Calculated properties

Si-I, Fe_i–H_i, charge +1, spin 1, about Cs symmetry, nucleus: Si with 4 Si at 2.35 to 2.38 Å and 1 Fe at 2.83 Å, 2.83 Å from the atom with the most spin, mean of 2 alike; HSE06; spin-up minus spin-down electron count in the atom's Voronoi cell: -0.014 electrons; s-projected spin magnetization within the atom's PAW sphere: 0.002 electrons; N_p↑ − N_p↓ in the atom's PAW sphere: -0.005 electrons; d-projected spin magnetization within the atom's PAW sphere: 0.002 electrons